| Compound | Symmetry | System | Theory | Remark | Result |
|---|---|---|---|---|---|
| CoSi | P213 | S trapped at a vacancy of Si | RPBE on rescaled r2SCAN geometries | not checked against measurements; the small cell strains the interstitial, raising its energy | log10 of the vacancy concentration per host atom required to trap 50% of the S at 100 °C -89.1; log10 of the vacancy concentration per host atom required to trap 50% of the S at 400 °C -49.5; log10 of the vacancy concentration per host atom required to trap 50% of the S at 800 °C -31.1 |
| α-cristobalite SiO2(101) with 4.9 single silanols per nm² | - | band of the bend of OH bonded to Si (mixed with the Si-O stretch of OH bonded to Si; one mode per cell) at the reacting site before the step O-MoCl4* + N2H4 → O-MoCl3(NHNH2)* + HCl (earlier: MoCl5 binds at O-H and loses Cl as HCl), 1.6 nm² cell | r2SCAN+rVV10 | not checked against measurements | per-cell infrared absorption intensity for light polarized normal to the surface 5.4 km/mol |
| amorphous In-Zn oxide (In:Zn = 5:1) | - | O atom (bonded to 3 In; to 4 In without the defect; 3.20 Å from the defect) at an O vacancy with one H 2.3 Å away (charge -1; as H on metal; the missing O was bonded to 1 In and 2 Zn; the metals nearest to the vacant site are Zn at 1.5 Å, Zn at 1.6 Å, In at 1.8 Å, In at 3.0 Å and In at 3.7 Å) | HSE06 on r2SCAN geometries | such values missed their lab check; a learned potential made the glass; it may ionize in a larger cell; metals trap two of the electrons, and in HSE06 such forms are almost never as stable as charge +1 | nuclear quadrupole coupling constant C_Q of ¹⁷O 4.74 MHz |
| tetragonal HfO₂ in P42/nmc with Mg at 3.12% of the cation sites, compensating O vacancies at 1.56% and non-compensating O vacancies at 1.56% of the O sites | - | stress-free, one quasi-random Hf31MgO62 cell | r2SCAN+rVV10 | not checked against measurements; the tetragonal cell is distorted, and is tetragonal only on average; the cell is held, and may deform if free | orientationally averaged ε_∞ 4.86 |
| the aqueous cleavage of the In-Sb bond of InCl2(H2O)-SbH2 (a cluster model of InSb) by acid hydrolysis with H3O⁺ | - | 3 further explicit waters, etchant at 1 mol/L, hydrolysis | r2SCAN-D4/SMD//B3LYP-D4 | this method missed its lab check; the metal has fewer neighbors than in many solids, so may react far more easily than its film; the metal may hold too few waters; ωB97M-V's barriers on metals are below measured ones | common logarithm of the transition-state theory (TST) rate per bond per second in 1 molar etchant at 25 °C -4.2 |
| monoclinic hafnium(IV) oxide | - | S_O-Y_Hf associate, in its lowest form at each charge | hybrid DFT (HSE06) | not checked against measurements | hydrostatic strain-induced shift in formation energy for charge state q = +1 at ΔV/V = -1.5%, with E_F at the valence band maximum 318 meV; hydrostatic strain-induced shift in formation energy for charge state q = +1 at ΔV/V = +1.5%, with E_F at the valence band maximum -308 meV; change in defect formation energy at -2% biaxial strain in the (001) plane for charge state +1, with the Fermi level at the VBM 524 meV; change in defect formation energy at +2% biaxial strain in the (001) plane for charge state +1, with the Fermi level at the VBM -600 meV; formation energy relative to the unstrained crystal at -1% strain under [100] uniaxial stress, charge +1, Fermi energy at the valence band edge 162 meV; formation energy relative to the unstrained crystal at +1% strain under [100] uniaxial stress, charge +1, Fermi energy at the valence band edge -159 meV |
| amorphous oxide of In and Zn in the atomic ratio 1:3 | - | O atom (bonded to 1 In and 3 Zn; 3.92 Å from the defect) at interstitial H (charge +1; as a hydroxyl; nearest metals Zn at 2.3 Å, Zn at 2.5 Å, Zn at 2.5 Å, Zn at 2.5 Å and In at 2.6 Å) | DFT (r2SCAN) | not checked against measurements; a learned potential made the glass; without the cell's charged background, about 0.2 eV higher per unit of positive charge; with the core hole its sign may differ | O 1s XPS binding energy shift (initial-state approximation) referenced to the mean of all O sites in the defect-free film 0.41 eV; initial-state oxygen 1s core-electron binding energy minus that of the same atom without the defect 0.18 eV |
| amorphous mixed oxide of indium, gallium and zinc in the atomic proportions 4:1:1 | - | In atom (bonded to 6 O at 2.13 to 2.35 Å) (the higher in coupling of 2 such), defect-free, quenched sample 5 | HSE06 on r2SCAN geometries | such values missed their lab check, which had only other elements; a learned potential made the glass | ¹¹⁵In nuclear quadrupole coupling constant (C_Q) 256 MHz |
| amorphous mixed oxide of indium, gallium and zinc in the atomic proportions 1:3:2 | - | O atom (neighbours Ga at 1.92 Å (which has 4 O), Ga at 1.97 Å (4 O), In at 2.18 Å (5 O); 2.51 Å from the defect) at an O vacancy (charge +2; the missing O was bonded to 1 In and 2 Ga; nearest metals Ga at 2.3 Å, In at 2.3 Å, Ga at 2.8 Å, Ga at 3.2 Å and Ga at 3.2 Å) | r2SCAN with half a core hole | such values missed their lab check; a learned potential made the glass | O K-edge absorption onset shift relative to the same atom without the defect -0.63 eV; O K-edge XANES centroid shift (same atom, with defect minus without) -0.24 eV |
| β-gallium sesquioxide | C2/m, No. 12 | Sr_Ga center, on the Ga site with 6 O neighbours at a mean 2.00 Å, net spin 2 μB at charge +1 and 1 μB at charge 0, in a metastable form at charge 0 | DFT (r2SCAN) | the same atoms are lower as another defect; one charge would lose its carrier to a band; the host also self-traps holes; from an extrapolated curve; such barriers missed their lab check, and real ones can be far lower | hole capture barrier E_b (classical, CCD, initial charge state q = 0) 0.15 eV; Marcus-theory energy barrier to hole capture, initial charge 0 0.16 eV |
| F at the Σ5 symmetric tilt grain boundary on the (310) plane with [001] tilt axis in fcc Au | - | one solute atom per 0.54 nm² | RPBE | only its sign in r2SCAN was checked against measurements | Δ(2γ_int) per solute atom in the Rice-Wang model, solute in the as-cleaved position (negative = embrittling) -0.49 eV |
| wurtzite GaN | P63mc | Li on Ga's site next to S on N's site, charge -1, atom: Li with 3 N at 1.96 to 1.97 Å and 1 S at 2.22 Å, part of the defect | PBEsol ΔSCF on r2SCAN geometries | such values missed their lab check, which had only other elements | Li 1s core-level shift with respect to Li_Ga in the -2 charge state 0.50 eV |
| protolytic elimination of HCl from W(OH)₃Cl₃ + H₂O to form W(OH)₄Cl₂ in the gas phase | - | - | transition-state theory with Eckart tunneling on CCSD(T)//ωB97X-D3(BJ) | the same calculation in ωB97M-V missed its lab check on rates; a lower saddle may exist; its basis overbinds saddles with such heavy atoms, so the barrier is probably too low | base-10 logarithm of the limiting high-pressure rate constant k_∞ in cm³ molecule⁻¹ s⁻¹ at 100 °C -22.1; base-10 logarithm of the limiting high-pressure rate constant k_∞ in cm³ molecule⁻¹ s⁻¹ at 200 °C -20.5; base-10 logarithm of the limiting high-pressure rate constant k_∞ in cm³ molecule⁻¹ s⁻¹ at 300 °C -19.4; base-10 logarithm of the limiting high-pressure rate constant k_∞ in cm³ molecule⁻¹ s⁻¹ at 400 °C -18.6 |
| Ta₂N (tantalum heminitride) | P3̄1m, No. 162 | Be solute, rich limits set by the pure elements or spontaneous vacancies, ignoring other compounds | RPBE on r2SCAN geometries | the same calculation in r2SCAN missed its lab check | activation energy for Ta-vacancy-mediated diffusion at equilibrium under Ta-rich conditions, referenced to the most stable site 6.12 eV; activation energy for Ta-vacancy-mediated diffusion at equilibrium under N-rich conditions, referenced to the most stable site 3.69 eV |
| interstitial H in amorphous Sn-Zn-O with an Sn/Zn atomic ratio of 1/1 | - | 155-atom sample no. 2, Fermi level at the conduction band minimum, against ½H2 | DD-PBE0 | a learned potential made the glass; not checked against measurements | formation energy of the most favorable site in the +1 charge state -0.95 eV |
| initially clean W(110) with 28.3 H atoms added per nm² | - | recoil ejection of WH from the surface, kick along the outward normal to the group WH as a whole, which has 10 W-W and 4 W-H bonds to the surface and whose W lies 1.73 Å below the highest atom, 0.85 nm² cell at 0 K, one trajectory after a recoil of 11.28 eV | r2SCAN molecular dynamics | - | WH₄ exit angle relative to the normal as it clears the surface 46 degrees; lateral center-of-mass kinetic energy of WH₄ upon detachment from the surface 0.32 eV; rotational and vibrational kinetic energy of WH₄ on leaving the surface 0.40 eV; kinetic energy of the substrate when the WH₄ group clears the surface 2.05 eV; largest displacement of any substrate atom when the WH₄ fragment breaks free of the surface 3.20 angstrom |
| the reaction RuOF4* → RuF4* + O* on Ru(0001) precovered with 4.9 C2H5 per nm² | - | 1.02 nm² cell | harmonic transition-state theory on rev-vdW-DF2 | this method missed its lab check on clean surfaces' barriers; the layer has a lower arrangement that the search missed; the saddle has no imaginary mode on a rigid slab; the search may have missed a lower arrangement of the layer; may be too fast, as any rise to the separated fragments isn't counted | log₁₀ of the forward rate constant k_f (s⁻¹) at 200 °C 10.2; log₁₀ of the forward rate constant k_f (s⁻¹) at 300 °C 10.7; log₁₀ of the forward rate constant k_f (s⁻¹) at 400 °C 11.0 |
| a-Si₂N₂O whose surface holds 1.7 NH₂, 3.4 OH and 3.4 NH per nm² | - | Al atom (bonded to 3 C, and to O of the surface) of intact adsorbed AlMe3, coverage 0.85 per nm² | PBEsol ΔSCF on r2SCAN+rVV10 geometries | not checked against measurements; one small patch, and a learned potential made the glass; the surface is metastable, as it has a lower form | Al 2p3/2 CLS (ref. Al bonded to 3 C in TMAl gas) -2.22 eV |
| bixbyite-structure In₂O₃(111) surface hydroxylated with 3.4 bridge-bonded OH per nm² | - | reaction O-ZnMe* + H2O → O-Zn(OH)* + CH4 (co-reactant's ligand exchange; following O-H* + ZnMe2 → O-ZnMe* + CH4; the grafted Zn is bonded to one O and one OH of the surface), 1.78 nm² cell | HSE06-D3(BJ)//r2SCAN+rVV10 | r2SCAN+rVV10 missed its lab check on barriers | energy barrier measured from the adsorbed state 1.46 eV; relative energy of the transition state (zero = separated reactants) 0.44 eV; activation energy of the reverse reaction starting from the adsorbed products 1.02 eV |
| zincblende cadmium(II) telluride | - | Ge_Cd center, in its lowest form at each charge | hybrid DFT (HSE06) | not checked against measurements | one third of the trace of the isotropic elastic dipole tensor, Tr(P)/3, in the +1 charge state with the Fermi energy at the valence-band edge (positive if the defect expands the lattice) 0.8 eV |
| A-type lanthanum sesquioxide | - | Al_La-Zr_La associate, charge -1, C1 symmetry, local vibrational mode: the highest of 4 found about its light atoms, mainly a stretch of O-Al | PBEsol at r2SCAN's lattice | its lab check passed, but had no case like this | harmonic vibrational frequency 693 cm^-1 |
| non-crystalline SrTiO₃ | - | reaction Ti-O + HF → Ti-F + H-O of one molecule with one Ti-O bond, at one 1.8 Å bond picked for a low transition state, with the attacked Ti bonded to 5 O, and the leaving O to 1 Ti and 3 Sr at angles of 100°, 100° and 106° to the bond, in the product | r2SCAN+rVV10 | a learned potential made the glass; other bonds change too; the molecule falls apart with no barrier; the attacked bond doesn't fully break | Ti(attacked)–O(leaving) distance 1.99 angstrom; distance from the molecule-derived F to the attacked Ti site 2.29 angstrom; d(F_molecule–H_transferred) 3.19 angstrom; leaving O–transferred H separation 0.97 angstrom |
| gaseous Mo(CO)3(CNMe) | - | name: tricarbonyl(methyl isocyanide)molybdenum | G0W0@ωB97X-D3(BJ)//ωB97X-D3(BJ) | not checked against measurements | electron binding energy of occupied level 1, numbered downward from the highest with degenerate levels taken together 7.3 eV; electron binding energy of occupied level 2, numbered downward from the highest with degenerate levels taken together 7.4 eV; electron binding energy of occupied level 3, numbered downward from the highest with degenerate levels taken together 12.9 eV; electron binding energy of occupied level 4, numbered downward from the highest with degenerate levels taken together 13.1 eV; electron binding energy of occupied level 5, numbered downward from the highest with degenerate levels taken together 13.6 eV; electron binding energy of occupied level 6, numbered downward from the highest with degenerate levels taken together 14.0 eV |
| surface dissociation step Hf(NH₂)Br₂* + * → Hf(NH)Br₂* + H* on Hf/N-terminated HfN(100) | - | - | optB88-vdW//rev-vdW-DF2 | this method puts whole depositions too far uphill | energy change of the surface reaction, each species adsorbed on its own -0.47 eV |